Computed values

compound, space group, system, functional, remark, result
tetragonal MnNiCu, I4mm, -, DFT-PBEsol, -, total magnetic moment per atom 1.26 μ_B/atom
cubic CsRbV₂N₄, F4̄3m, +1% axial strain in the [110] direction, DD-RSH-CAM, -, calculated lowest direct band-gap energy E_dir 1.375 eV
SrCaF4, I41/amd, -, DFT-HSE06, -, calculated lowest direct band-gap energy E_dir 9.095 eV
tetragonal Mn₃Pt₂, P4/mmm, "uniaxial strain ∥ [100]: +2%, transverse dimensions constant", DFT-PBEsol, not the ground state; doubtful, lowest optical-branch frequency at the BZ center (negative for an imaginary mode) 49.67 cm^-1
orthorhombic ordered In₀.₂₅Ga₀.₇₅As, Pmm2, -0.5% biaxial strain parallel to (010), GFN1-xTB (tight binding), -, E_strained − E_unstrained 0.395 meV atom⁻¹; mean in-plane stress σ∥ (positive = tensile) -0.508 GPa
tetragonal TiTa₇, P4/mmm, -, SevenNet-l3i5 (machine-learned potential), without LO-TO splitting, top zone-centre optical mode 185 cm^-1
tetragonal TiAu₄Al₃, P4/mmm, -, DFT-PBEsol, -, lowest optical-branch frequency at the BZ center (negative for an imaginary mode) 26.29 cm^-1
tetragonal MgAg₂SiTe₄, I4̄2m, -2% biaxial strain parallel to (100), DFT-HSE06, -, lattice parameter c 12.44 Å; crystal density 5.221 g cm⁻³; mean nearest-neighbour distance 2.623 Å; d_min(Ag–first shell) 2.766 Å; longest center-to-vertex distance in the Ag coordination polyhedron 2.773 Å; ε⊥ (normal to the (100) plane) 2.564 %